Computed values

Calculations on β1-Cu3Al (Fm-3m) with vdW-DF3-opt1 yield a density of states within about 0.4 eV of the Fermi level of 0.271 states/eV per atom.

Calculations on the (100) surface of YAu2Ga2 (P4/nmm) (4.3 Å film) with r2SCAN meta-GGA (remark: doubtful: the cells may differ in a second way, such as a distortion that only some of them made, so their differences needn't come from the stated change) yield a density of states within about 0.2 eV of the Fermi level of 0.700 states/eV per atom.

Calculations on yttrium disulfide (P2_1/c, no. 14) with PET-MAD-S 1.6 (machine-learned potential) yield a lowest optical phonon at the zone centre (negative if imaginary) of 84.66 cm⁻¹.

Calculations on Y6NiSb2 (P-62m, no. 189) with r2SCAN meta-GGA yield a density of states within about 0.4 eV of the Fermi level of 0.707 states/eV per atom, a spin polarisation near the Fermi level of 8.21 % and a largest spin moment on one atom of 0.467 μB.

Calculations on HfSi2 (C2/c) with r2SCAN meta-GGA yield a lattice constant a of 3.657 Å, a lattice constant b of 14.59 Å and a lattice constant c of 3.640 Å.

Calculations on V2RhC (R3m) with MACE-MPA-0 (machine-learned potential) yield a bulk modulus of 203 GPa.

With DFT-LDA, we obtain for a P-for-Si substitution (P_Si) in SiGe (P4_122, no. 91) (substitution level 1/32) (remark: doubtful: it includes the strain energy of another functional's geometry) a substitution energy of 0.2 eV.

With r2SCAN meta-GGA, we obtain for a (101) film of Ta5W4Zn (about 13 Å thick ({510} on the underlying cubic axes), with Hf for the outermost Ta) a density of states within about 0.2 eV of the Fermi level of 0.662 states/eV per atom.

With r2SCAN+SOC, we obtain for SrTl3 (Pm-3m, no. 221) a density of states within about 0.2 eV of the Fermi level of 0.524 states/eV per atom and a mean Fermi velocity of 7.123 10⁵ m/s.

With HSE06 hybrid DFT, we obtain for the (001) surface of YAgSSe (P21) (13.0 Å film) a calculated band gap of 2.5 eV.

With rMS-RPBEl, we obtain for a neutral Se monovacancy (V_Se) (site 2 of 5) in Hf4S2Se5Te (Pm, no. 6) (48-atom supercell, elemental reference states) (remark: doubtful: it includes the strain energy of another functional's geometry) a formation energy of 2.9 eV.

Calculations on a neutral Al monovacancy (V_Al) (site 1 of 8) in Al8PAs5Sb2 (Cm, no. 8) (32 atoms per supercell) with GGA-PBEsol yield a mean outward shift of the defect site's first shell of neighbours of -0.327 Å and a largest shift of a host atom of 0.923 Å.